Simulation summary

With r²SCAN+rVV10, we obtain for polar orthorhombic (Pca21) HfO2 with Al on 6.25% of the cation sites and Ta on 6.25% of the cation sites ((001) film at -2% biaxial strain, one quasi-random Hf28Al2Ta2O64 cell) a cell volume per cation of 31.82 Å³, an average polar distortion amplitude per anion, measured from the fluorite positions of 0.278 Å and an average in-plane normal stress, (σ_1 + σ_2)/2, tension positive of -9.8 GPa.
Calculations on the gas-phase reaction GeMe3(OtBu) → GeMe3(OH) + Me2C=CH2 with ωB97M-V//PBE0-D3(BJ) (remark: not checked against measurements) yield a ΔH(298 K) of reaction of 58.0 kJ/mol, a reaction Gibbs energy, Δ_rG, at T = 298 K and p = 1 bar of 1 kJ/mol, a reaction Gibbs energy, Δ_rG, at T = 500 K and p = 1 bar of -39 kJ/mol and a reaction Gibbs energy, Δ_rG, at T = 700 K and p = 1 bar of -78 kJ/mol.
With r²SCAN-D4/SMD//B3LYP-D4, we obtain for Si cluster model Si(SiH3)2F-H undergoing Si-H oxidation by peroxyacetic acid in water (1 M etchant, +3 explicit H2O, multi-step oxidation) (remark: this method missed its lab check) an effective activation Gibbs energy at 25 °C (maximum rise above the lowest preceding minimum, reactants included) of 40.8 kJ/mol and a log10 of the reaction rate per bond in 1/s from the Eyring equation at 25 °C with 1 M etchant of 5.6.
With a collision-limit estimate on ωB97M(2)//PBE0-D3(BJ), we obtain for the gas-phase reaction GaBr3(thf) → GaBr3 + THF (thf: tetrahydrofuran) (remark: not checked against measurements) a log10 of the upper limit to the high-pressure-limit rate constant (s⁻¹) at 200 °C of 6.0, a log10 of the upper limit to the high-pressure-limit rate constant (s⁻¹) at 300 °C of 8.2 and a log10 of the upper limit to the high-pressure-limit rate constant (s⁻¹) at 400 °C of 9.7.
With scalar-relativistic MP2, we obtain for the isolated neutral Ca–Ta diatomic system (lowest-energy electronic solution found, vs. two non-interacting atoms) (remark: not checked against measurements; lacks spin-orbit coupling, which matters here; less sure, as one determinant describes the pair poorly) an interaction energy at a separation of 2.2 Å of 1.242 eV.
Calculations on an isolated Zn adatom on Mo(110) with r²SCAN+rVV10 (remark: this method missed its lab check on metal adatoms) yield an energy change on adsorbing an isolated atom on the surface (negative if bound) of -1.910 eV.
Calculations on a Ga atom (bonded to 5 O at 1.87 to 2.16 Å) in amorphous Ga2O3 (defect-free quenched configuration #1) with LAK on r²SCAN geometries (remark: such values missed their lab check; a learned potential made the glass; the sign means little, as η is near 1) yield a ⁷¹Ga quadrupolar coupling constant C_Q of 17.5 MHz.
With B2GP-PLYP-D3(BJ)//ωB97X-D3(BJ), we obtain for the gas-phase ion-pair formation e⁻ + MnF3 → MnF2⁺ + F⁻ + e⁻ (remark: not checked against measurements) a thermochemical onset at 0 K of 10.89 eV.
With LAK on r²SCAN geometries, we obtain for an O atom (bonded to 1 In, 1 Ga and 1 Zn; 2.75 Å from the defect) at an O vacancy (charge +2; the missing O was bonded to 2 In and 2 Zn; nearest metals Zn at 1.6 Å, Zn at 1.9 Å, In at 2.5 Å, In at 2.6 Å and Ga at 3.0 Å) in amorphous InGaZnO4 quenched at 270 K/ps (remark: such values missed their lab check; a learned potential made the glass; includes a lasting rearrangement of the glass; the sign means little, as η is near 1) a C_Q (e²qQ/h) of ¹⁷O of -3.73 MHz.
Calculations on the etch step (*Ge)2GeCl2 + HCl(g) → (*Ge)GeCl3 + *GeH (HCl breaking the Ge-Ge back bond; once the site has reacted with 1 Cl2) on Ge(100)(2×1)-Cl, one Cl atop each dimer atom (in-plane supercell area: 1.28 nm2) with r²SCAN+rVV10 (remark: includes the strain of a crowded layer) yield a r(Ge-Cl) at the TS, bond formed of 2.53 Å, a r(Ge-H) at the TS, bond formed of 2.53 Å, an interatomic Cl-H distance in the activated complex (bond cleaved by the reaction) of 1.32 Å, a r‡(Ge-Ge), bond cleaved in the reaction of 3.73 Å and a lower bound on the imaginary-mode wavenumber of the transition state of 255 cm⁻¹.
With rev-vdW-DF2//r²SCAN+rVV10, we obtain for the reaction [C6H18NSi2]* + Ru(EtCp)2 → EtCp* + [C6H18NSi2]Ru(EtCp) (Ru(EtCp)2 = bis(ethylcyclopentadienyl)ruthenium) at a full inhibitor layer of hexamethyldisilazane (bound by SiMe3(NHSiMe3) → Si2C6H18N* + ½ H2; 1.7 per nm²) on clean TiN(100) (1.78 nm² periodic slab model) (remark: not checked against measurements; from a constrained structure, not a true saddle; its electronic state is in doubt) a ΔE_TS (vs. separated reactants) of 5.52 eV and an activation barrier from the adsorbed state of 6.42 eV.
Calculations on a Mg_Si-v_O pair in α-quartz O2Si (charge -1, spin 1/2, about C1 symmetry, nucleus: O with 1 Si at 1.55 Å and 1 Mg at 1.82 Å, 4.28 Å from the atom with the most spin) with HSE yield a smallest-magnitude principal value of the ¹⁷O hyperfine tensor of -1.39 MHz, an oxygen-17 hyperfine interaction tensor eigenvalue with the middle absolute value of -1.44 MHz, a ¹⁷O A-tensor eigenvalue of largest magnitude of -5.34 MHz and a core-polarisation term of the isotropic ¹⁷O HFCC of 0.93 MHz.